{"formula": "film of fcc Au (100) on B2 TiRe (100), coincidence cell 3", "xc": "r2SCAN+rVV10", "interfacial work of separation [J/m2]": 3.79, "shortest film–substrate distance [angstrom]": 2.64, "work function of Au minus that of TiRe [eV]": 0.422}
{"formula": "film of tetragonal Sn (101) on hexagonal Ru2B3 (10-10), coincidence cell 3", "xc": "r2SCAN+rVV10", "interfacial work of separation [J/m2]": 2.16, "shortest film–substrate distance [angstrom]": 2.75, "work function of Sn minus that of Ru2B3 [eV]": -0.682}
{"formula": "film of rhombohedral LiRhO2 (10-14) on cubic ZnSe (110)", "xc": "r2SCAN+rVV10", "interfacial work of separation [J/m2]": 1.15, "shortest film–substrate distance [angstrom]": 1.98, "potential step due to the interface dipole [eV]": -0.827}
{"formula": "film of orthorhombic Ca2Ga2O5 (010) on rhombohedral MgPdF6 (01-12)", "xc": "r2SCAN+rVV10", "interfacial work of separation [J/m2]": 1.35, "shortest film–substrate distance [angstrom]": 1.87, "potential step due to the interface dipole [eV]": -0.861}
{"formula": "film of TiSi2 (010) [Cmcm] on cubic TaN (100)", "xc": "r2SCAN+rVV10", "interfacial work of separation [J/m2]": 2.63, "shortest film–substrate distance [angstrom]": 1.92, "work function of TiSi2 minus that of TaN [eV]": 1.00}
{"formula": "Pm-3n V3Sb(100) on Fm-3m TiC(100)", "xc": "r2SCAN+rVV10", "interfacial work of separation [J/m2]": 2.86, "shortest film–substrate distance [angstrom]": 1.94, "work function of V3Sb minus that of TiC [eV]": -1.08}
{"formula": "film of body-centered tetragonal In (101) on fcc Au (111)", "xc": "r2SCAN+rVV10", "interfacial work of separation [J/m2]": 1.77, "shortest film–substrate distance [angstrom]": 2.73, "work function of In minus that of Au [eV]": -1.20}
{"formula": "film of rhombohedral CsGeI3 (11-20) on monoclinic As2Se3 (010)", "xc": "r2SCAN+rVV10", "interfacial work of separation [J/m2]": 0.185, "shortest film–substrate distance [angstrom]": 3.54, "potential step due to the interface dipole [eV]": -0.0229}
{"formula": "Pm-3m ScPt3(100) on Fd-3m CoAl2O4(100)", "xc": "r2SCAN+rVV10", "remark": "this method failed a lab check: work of separation", "interfacial work of separation [J/m2]": 2.86}
{"formula": "film of hexagonal Y5Ge3 (10-10) on cubic TiN (100)", "xc": "r2SCAN+rVV10", "interfacial work of separation [J/m2]": 1.69, "shortest film–substrate distance [angstrom]": 2.31, "work function of Y5Ge3 minus that of TiN [eV]": 0.193}
{"formula": "film of C15 YNi2 (111) on cementite-type Cr3C (010)", "xc": "r2SCAN+rVV10", "interfacial work of separation [J/m2]": 4.24, "shortest film–substrate distance [angstrom]": 2.28, "work function of YNi2 minus that of Cr3C [eV]": -1.06}
{"formula": "film of rhombohedral Bi2Te2S (0001) on rhombohedral Sb2Te2Se (0001)", "xc": "r2SCAN+rVV10", "interfacial work of separation [J/m2]": 0.315, "shortest film–substrate distance [angstrom]": 3.97, "potential step due to the interface dipole [eV]": 0.0308}
{"formula": "P4/mbm Nb3B2(100) on Pm-3m Ca3SnO(110)", "xc": "r2SCAN+rVV10", "remark": "this method failed a lab check: work of separation", "interfacial work of separation [J/m2]": 1.81}
{"formula": "Fm-3m Cu(111) on P-1 Te3SeO8(001)", "xc": "r2SCAN+rVV10", "remark": "this method failed a lab check: work of separation", "interfacial work of separation [J/m2]": 0.389}
{"formula": "film of orthorhombic YGe3 (010) on cubic CdS (110)", "xc": "r2SCAN+rVV10", "remark": "this method failed a lab check: work of separation", "interfacial work of separation [J/m2]": 1.46}
{"formula": "film of tetragonal W2B (001) on hexagonal Zr5Al3C (10-10)", "xc": "r2SCAN+rVV10", "interfacial work of separation [J/m2]": 4.52, "shortest film–substrate distance [angstrom]": 2.59, "work function of W2B minus that of Zr5Al3C [eV]": 0.453}
{"formula": "film of M-LiTa3O8 (110) on rock-salt LiI (110)", "xc": "r2SCAN+rVV10", "interfacial work of separation [J/m2]": 0.754, "shortest film–substrate distance [angstrom]": 1.87, "potential step due to the interface dipole [eV]": 1.40}
{"formula": "BL LaHBr2", "xc": "r2SCAN+rVV10", "work of adhesion [J/m2]": 0.193, "shear stiffness per unit area [GPa/nm]": 10.3, "vertical distance between the layers' facing surface atoms [angstrom]": 3.10}
{"formula": "film of cubic VN (100) on orthorhombic FeP2 (101)", "xc": "r2SCAN+rVV10", "remark": "this method failed a lab check: work of separation", "interfacial work of separation [J/m2]": 1.78}
{"formula": "film of tetragonal Sr2ZnN2 (001) on tetragonal SnO (001), coincidence cell 2", "xc": "r2SCAN+rVV10", "interfacial work of separation [J/m2]": 0.430, "shortest film–substrate distance [angstrom]": 3.58, "potential step due to the interface dipole [eV]": -2.30}
{"formula": "film of cubic YSb (100) on cubic ZrO2 (111)", "xc": "r2SCAN+rVV10", "remark": "this method failed a lab check: work of separation", "interfacial work of separation [J/m2]": 0.899}
{"formula": "Fm-3m Co(110) on Fm-3m Rb2TeCl6(100), fit 3", "xc": "r2SCAN+rVV10", "remark": "this method failed a lab check: work of separation", "interfacial work of separation [J/m2]": 0.467}
{"formula": "Fm-3m NiSi2(111) on P63/mmc Hf(0001), fit 2", "xc": "r2SCAN+rVV10", "interfacial work of separation [J/m2]": 3.58, "shortest film–substrate distance [angstrom]": 2.53, "work function of NiSi2 minus that of Hf [eV]": 0.0626}
{"formula": "film of B2 TiTc (100) on orthorhombic TiSi (001), coincidence cell 4", "xc": "r2SCAN+rVV10", "interfacial work of separation [J/m2]": 5.13, "shortest film–substrate distance [angstrom]": 2.30, "work function of TiTc minus that of TiSi [eV]": 0.117}